MEAM (force field) predicts that MnFe<sub>5</sub>Co (space group Cm, #8) (biaxial ε<sub>∥</sub> = +0.5%, (100) plane) has an E<sub>strained</sub> − E<sub>unstrained</sub> of 0.675 meV/atom and a mean in-plane stress σ<sub>∥</sub> (positive = tensile) of 1.827 GPa.